First-principles data

non-crystalline In–Ga–Zn oxide with [In]:[Ga]:[Zn] = 1:3:6, Zn atom (with a share of the trapped electrons; neighbours O at 1.95, 2.01 and 2.04 Å; nearest metal In at 2.60 Å; 4.8 Å from the defect) at interstitial H (charge -1; as a hydroxyl; nearest metals Ga at 2.5 Å, Zn at 2.7 Å, Ga at 2.8 Å, Zn at 2.9 Å and In at 2.9 Å) by HSE06 on r²SCAN geometries (remark: such values missed their lab check; a learned potential made the glass; metals trap two of the electrons, and in HSE06 such forms are almost never as stable as charge +1; includes a lasting rearrangement of the glass) → C_Q (e²qQ/h) of ⁶⁷Zn 19.7 MHz, ηQ 0.47
uncovered (110) surface of TiO2 with the rutile structure, ordered monolayer of the phosphonic acid C11H23O3P (R-PO(OH)2 → RPO3H* + H*, R = undec-10-enyl, H* on a surface anion), surface density 2.61 molecules per nm², 1 in each cell by BEEF-vdW on rev-vdW-DF2 geometries (remark: this kind of calculation missed its lab check; sensitive to the slab's thickness; such changes were mostly too negative) → change in work function after coating, taken as the vacuum-level step with band bending neglected -0.95 eV
Sn-doped BAs (F-43m, 3.12% of B sites substituted, 1.1×10²¹ cm⁻³), regularly spaced neutral dopants, constrained to the pristine r2SCAN cell, no SO coupling by r²SCAN (remark: not checked against measurements) → height of the Fermi level above the conduction band bottom for rigid-band doping of the pure crystal to the same free-electron density 0.301 eV, DOS at the Fermi level in the rigid-band approximation (undoped host, same electron density) 6.7e+21 per eV per cm³
aminated monoclinic HfO2(001) with surface densities of 3.8 bridging NH2/nm² and 3.8 bridging OH/nm², band of the antisymmetric N-H stretch of weakly hydrogen-bonded NH2 bonded to two Hf (2 modes per cell) at the reacting site after the step N-H* + HfCl4 → N-HfCl3* + HCl, cell covering 1.1 square nanometres by rev-vdW-DF2 (remark: not checked against measurements; the product may have lower forms) → IR band intensity per simulation cell (electric field along the surface normal) 0.2 km/mol
alpha-Al2O3 [R-3c, rhombohedral], F-Ca pair (FO–CaAl), charge -2, atom: F with 2 Al at 1.79 to 2.02 Å, 1 Ca at 2.18 Å and 4 O at 2.19 to 2.33 Å, part of the defect by r²SCAN → ground-state Bader charge of F -0.94 e
non-crystalline In–Ga–Zn oxide with [In]:[Ga]:[Zn] = 3:1:1, O atom (bonded to 2 In and 2 Ga; to 2 In and 1 Ga without the defect; 3.71 Å from the defect) at an O vacancy with one H 2.1 Å away (charge -1; as H on metal; the missing O was bonded to 1 In and 3 Zn; the metals nearest to the vacant site are Zn at 1.6 Å, Zn at 1.9 Å, In at 2.0 Å, Zn at 2.7 Å and Zn at 3.3 Å) by HSE06 on r²SCAN geometries (remark: such values missed their lab check; a learned potential made the glass; it may ionize in a larger cell; metals trap two of the electrons, and in HSE06 such forms are almost never as stable as charge +1) → electric quadrupole coupling constant C_Q of the O-17 nucleus 2.23 MHz
near-interface C dangling-bond defect (three Si neighbors) in the polar-face SiO2/4H-SiC stack after substitution of Al for the undercoordinated atom, 4H-SiC(000-1) C-face/SiO2, interface no. 2, 0.9 Å on the semiconductor side by r²SCAN (remark: one site in one model; its depth differs with its charge; the same calculation in HSE06 missed its lab check) → ε(0/-1) − E_VBM, 4H-SiC 2.20 eV
amorphous InGaO_x (In/Ga = 1/2), 48 Ga atoms, defect-free, melt-quenched sample 5 by HSE06 on r²SCAN geometries (remark: such values missed their lab check; a learned potential made the glass) → all-site mean magnitude of C_Q (eQV_zz/h) for ⁷¹Ga 16.4 MHz, magnitude of the ⁷¹Ga quadrupole coupling constant C_Q averaged over the 21 atoms with 4 O nearest neighbors 17.2 MHz, magnitude of the ⁷¹Ga quadrupole coupling constant C_Q averaged over the 27 atoms with 5 O nearest neighbors 15.8 MHz
orthorhombic RhSi (rhodium silicide) [Pnma, orthorhombic], Ni impurity, rich limits from the elemental reference phases or the onset of spontaneous vacancy formation, neglecting secondary compound phases by RPBE on r²SCAN geometries (remark: not checked against measurements) → equilibrium Ea for interstitial diffusion from the ground-state site, Rh-rich 2.04 eV, equilibrium Ea for interstitial diffusion from the ground-state site, Si-rich 3.62 eV
zincite (ZnO), H-Ag pair (H_i–Ag_Zn), charge +1, spin 1/2, about Cs symmetry, nucleus: Zn with 4 O at 1.94 to 2.01 Å, 3.03 Å from the atom with the most spin, mean of 2 alike by PBEsol on HSE06 geometries (remark: sensitive to the k-mesh) → Voronoi spin population of the atom 0.012 electrons
gas-phase oxidative addition of Si2H6 at Ir(hfac)(CO)2 to form Ir(SiH3)2(hfac)(CO)2, hfac: hexafluoroacetylacetonate by ωB97X-D3(BJ) → ΔSr(T = 298 K, P = 1 bar) -160.1 J/(mol K), ZPE correction to ΔH_rxn 4.7 kJ mol⁻¹
Al2O3-on-GaN heterostructure with (0001) substrate orientation, O atom (bonded to 2 Al at 1.80 to 1.87 Å and 1 Ga at 1.84 Å; 2.9 Å from the defect's centre; 0.7 Å into the amorphous Al2O3 from the interface at the Ga face (0001) of GaN) at an O vacancy with added 2 H (charge 0; 0.7 Å into the amorphous Al2O3 from the interface at the Ga face (0001) of GaN) in a stack by HSE06 (remark: one small model of the interface; the glass has partly ordered) → O IAO charge (ground state) -0.83 e
clean Ta(110), F atom (in FS; bonded to S) of reacted SF6 (split into FS (on Ta) and 5 × F (on Ta)), adsorbed at an areal density of 0.81/nm² by r²SCAN+rVV10 (remark: other products may be lower) → length of the F–S bond 1.71 Å, Δz above the uppermost heavy atom of the adsorbate-free surface 3.2 Å
α-cristobalite SiO2(101) with 4.9 single silanols per nm², band of the O-H stretch of weakly hydrogen-bonded OH bonded to Si (the lower in wavenumber of 2 such; one mode per cell) at the reacting site before the step O-H* + GaMe3 → O-GaMe2* + CH4, 1.6 nm² cell by r²SCAN+rVV10 → average length of the stretching bonds 0.968 Å, Cartesian interatomic force constant along the bond 47.1 eV/Å², H···O hydrogen-bond length 2.30 Å
amorphous In-Ga-Zn oxide (In:Ga:Zn = 1:2:1), O atom (bonded to 2 Ga and 1 Zn; 2.72 Å from the defect) at interstitial H (charge +1; as a hydroxyl; nearest metals Zn at 2.4 Å, Ga at 2.4 Å, In at 2.6 Å, In at 2.6 Å and In at 2.7 Å) by r²SCAN (remark: not checked against measurements; a learned potential made the glass; without the cell's charged background, about 0.2 eV higher per unit of positive charge; with the core hole its sign may differ) → initial-state O 1s core-level binding energy shift relative to the O average in the defect-free film 0.28 eV, initial-state O 1s core-level binding energy shift relative to the same atom in the defect-free structure 0.41 eV
a-In2O3, O atom (neighbours In at 2.15 Å (which has 6 O), In at 2.16 Å (5 O), In at 2.19 Å (5 O), In at 2.33 Å (4 O); 2.47 Å from the defect) at an O vacancy holding two H (charge 0; as two H on metals; the missing O was bonded to 4 In; nearest metals In at 2.0 Å, In at 2.2 Å, In at 2.3 Å, In at 2.4 Å and In at 3.3 Å) by r²SCAN (remark: not checked against measurements; a learned potential made the glass; with the core hole its sign may differ) → initial-state O 1s core-level binding energy shift relative to the O average in the defect-free film 0.07 eV, initial-state O 1s core-level binding energy shift relative to the same atom in the defect-free structure -0.56 eV